First-principles data

1. (110)-oriented Zn$_2$GeSe$_4$ surface (space group I$\bar{4}$, tetragonal): r2SCAN specific surface energy 0.65 J m-2
2. (101)-oriented CdGaAlTe$_4$ surface (space group I$\bar{4}$, tetragonal): r2SCAN+rVV10 specific surface energy 0.47 J m-2
3. (10$\bar{1}$1)-oriented InGeO$_2$ surface (space group R$\bar{3}$m, rhombohedral): r2SCAN (remark: perhaps lowered by a distortion) specific surface energy 0.44 J m-2
4. (101)-oriented PrTi$_6$Sb$_7$O$_{24}$ surface (space group P1, triclinic): r2SCAN specific surface energy 0.91 J m-2